At the RPBE level, a single Co adatom on one layer of pseudomorphic Cu on Ru(0001) (remark: the same calculation in r2SCAN+rVV10 missed its lab check on metal adatoms; the added element's arrangement is assumed) shows an adsorption energy from the free atom (negative if bound) of -2.484 eV.